Computed values

Compound  Space group  System  Theory  Remark  Result
CuPdZrMg(110)  #216  9.1 Å slab  LDA  -  mean density of states in a window of roughly ±0.2 eV centred on EF 0.814 states/eV per atom
MgBaS2O8  #148  V_Mg× center, 48-atom host supercell  r2SCAN+D3(BJ)  -  total spin magnetic moment of the cell 2 μB; largest on-site spin moment 0.104 μB
CoFe3Mn(010)  #44  7.0 Å slab  r²SCAN  doubtful  WF 4.75 eV
Sn2In4Au3(100)  #119  9.3 Å slab  r2SCAN+SOC  doubtful: it includes the strain energy of another functional's geometry  surface formation energy 0.61 J m⁻²